DFT results

Within r²SCAN+U, O38TiW18 (C2) is found to have an atomic volume of 11.6 A^3/atom.